Calculated properties

With harmonic transition-state theory on rev-vdW-DF2, we obtain for RuH2(PF3)2* dissociation to RuH(PF3)2* + H* at the (0001) surface of ruthenium (remark: this method missed its lab check on barriers; a bond is so stretched that an adsorbate may be little more than its pieces; a ligand is bound by another atom than usual) a 300 °C reverse rate constant per site at unit coverages, log10(k/s⁻¹) of 10.6. Calculations on aqueous [Al(C6H4O2)2(H2O)2]⁻ (octahedral, singlet, ligand bound by 4 phenolic O; ligand, in any protonation state: catecholate) with ωB97M-V/SMD//B3LYP-D4 with no outer waters yield an ε_HOMO of -7.290 eV, a LUMO energy (may be a diffuse state) of 0.642 eV, an implicit solvation energy of -291.7 kJ/mol and a dipole moment relative to the centre of mass of 2.34 D. With HSE, we obtain for a substitutional Cu impurity at the Hf site (Cu_Hf) in hafnium(IV) silicate (I4_1/amd) (ground-state configuration in each charge state) (remark: the supercell may bias an open shell's anisotropy; not checked against measurements) a rate of change of the formation energy with equibiaxial tensile strain in (001), charge -2, Fermi level at the top of the valence band of 83 meV/%, a minimum ∂E_form/∂ε over orientations, uniaxial tension along [100] with lateral relaxation, charge state -2, Fermi level at Ev of 30 meV/% and a maximum strain derivative of the defect formation energy over orientations, uniaxial tension along [100], charge state -2, Fermi level at the VBM of 48 meV/%. Calculations on atomic Si adsorbed on Si-terminated hexagonal MoSi2(10-11) with optB88-vdW//rev-vdW-DF2 (remark: the same calculation in rev-vdW-DF2 missed its lab check) yield a formation energy relative to SiH4(g) and H2(g) of -0.45 eV.